An O atom (bonded to 1 H at 0.97 Å, 1 Zn at 2.00 Å, 1 In at 2.13 Å and 1 Hf at 2.37 Å; bonded to the added H; 0.1 Å into the amorphous InGa3Zn2O8 from the interface) at a Ga vacancy with added 3 H (charge +3; spin moment 1 μB; 2.4 Å into the amorphous InGa3Zn2O8 from the interface) in a stack of a-HfO2 on a-InGa3Zn2O8 was studied in HSE06 ΔSCF (remark: atoms' shifts narrowly missed their lab check; one small model of the interface; the mean of any spin-split line; includes a wider rearrangement of the stack; an unsure alignment; atoms move off their sites), where its ΔBE (O 1s, same atom, with defect minus without) equals 2.80 eV.
An O atom (bonded to 2 Hf at 2.10 to 2.29 Å and 3 Ti at 2.14 to 2.40 Å; 3.3 Å from the defect's centre; 1.5 Å outside the electrode's outer plane that the polarization points towards) at F on O's site (3.8 Å into the orthorhombic Hf0.5Zr0.5O2 from the electrode's outer plane that the polarization points towards) in a stack of TiN(111)/o-Hf0.5Zr0.5O2/TiN(111) capacitor with 5.6 excess O atoms/nm² was studied in PBEsol ΔSCF on r²SCAN geometries (remark: atoms' shifts narrowly missed their lab check; one small model of the interface; the oxide has a head-to-head domain wall; the shift's zero is unsure by a few tenths of an eV), where its O 1s core-level shift vs. the average line 3–5.5 Å from the metal in pristine orthorhombic Hf0.5Zr0.5O2 equals 0.21 eV, its initial-state part of the O 1s shift (relative to the mean line 3 to 5.5 Å from the metal in the orthorhombic Hf0.5Zr0.5O2 without the defect) equals 0.72 eV and its final-state (screening) part of the O 1s shift (relative to the mean line 3 to 5.5 Å from the metal in the orthorhombic Hf0.5Zr0.5O2 without the defect) equals -0.51 eV.
Within HSE06 ΔSCF on r²SCAN geometries, an O atom (of a hydroxyl; neighbours Zn at 1.90 Å (which has 4 O), Zn at 2.21 Å (5 O), In at 2.30 Å (6 O); H at 0.997 Å; 1.0 Å from the defect) at interstitial H (charge -1; as a hydroxyl; nearest metals Zn at 2.3 Å, Zn at 2.4 Å, Ga at 2.6 Å, Zn at 2.6 Å and In at 3.0 Å) in amorphous In-Ga-Zn-O (In:Ga:Zn = 1:3:6) (remark: a learned potential made the glass; metals trap two of the electrons, and in HSE06 such forms are almost never as stable as charge +1; includes a lasting rearrangement of the glass; without the cell's charged background, about 0.2 eV higher per unit of positive charge) is found to have an E_B(O 1s) − ⟨E_B(O 1s, defect-free film)⟩ of 0.13 eV.
An O atom (neighbours Zn at 1.93 Å (which has 4 O), Zn at 1.94 Å (3 O), Zn at 2.15 Å (4 O), In at 2.22 Å (5 O); 2.66 Å from the defect) at an O vacancy holding one H (charge +1; as H on metal; the missing O was bonded to 1 In and 3 Zn; nearest metals In at 1.8 Å, Zn at 2.1 Å, Zn at 2.3 Å, Zn at 3.1 Å and Zn at 3.3 Å) in a-InZnO (In:Zn = 1:1) was studied in r²SCAN ΔSCF (remark: not checked against measurements; a learned potential made the glass; includes a lasting rearrangement of the glass; without the cell's charged background, about 0.2 eV higher per unit of positive charge), where its E_B(O 1s) − ⟨E_B(O 1s, defect-free film)⟩ equals 0.15 eV.
An O atom (bonded to 1 Al at 1.96 Å and 2 Zr at 1.99 to 2.13 Å; 2.3 Å from the defect's centre; 0.9 Å into the amorphous ZrO2 from the interface) at an O vacancy (charge 0; 1.1 Å into the amorphous Al2O3 from the interface) in a stack of a-ZrO2 on a-Al2O3 was studied in r²SCAN ΔSCF on HSE06 geometries (remark: atoms' shifts narrowly missed their lab check; one small model of the interface), where its ΔBE (O 1s, same atom, with defect minus without) equals 0.14 eV.
An O atom (bonded to 3 Al at 1.79 to 1.97 Å; 3.6 Å from the defect's centre; 2.5 Å into the amorphous Al2O3 from the interface) at an O vacancy with added 2 H (charge +2; 0.1 Å into the amorphous Al2O3 from the interface) in a stack of a-Al2O3 on a-InGa3Zn2O8 was studied in HSE06 ΔSCF (remark: atoms' shifts narrowly missed their lab check; one small model of the interface; includes a wider rearrangement of the stack), where its oxygen 1s binding energy minus its average over the interior of the amorphous Al2O3 lacking the defect equals 0.48 eV.
Within PBEsol ΔSCF on r²SCAN geometries, the hydrogen–gallium complex (H_i–Ga_Ge) in rutile GeO2 (space group P4_2/mnm, tetragonal) (charge 0, atom: O with 1 H at 0.99 Å, 2 Ge at 1.98 to 2.01 Å and 1 Ga at 2.06 Å, 1.0 Å from the defect) (remark: such values missed their lab check) is found to have an O 1s BE shift vs. pristine crystal of 1.55 eV.
Within r²SCAN ΔSCF on HSE06 geometries, an O atom (bonded to 3 Al at 1.75 to 1.89 Å; 1.9 Å from the defect's centre; 3.0 Å into the amorphous Al2O3 from the interface at the Ga face (0001) of Al0.25Ga0.75N) at an O vacancy (charge +2; 2.7 Å into the amorphous Al2O3 from the interface at the Ga face (0001) of Al0.25Ga0.75N) in a stack of Al2O3/Al0.25Ga0.75N(0001) stack (remark: atoms' shifts narrowly missed their lab check; one small model of the interface; the glass has partly ordered) is found to have a ΔBE (O 1s, same atom, with defect minus without) of 1.84 eV.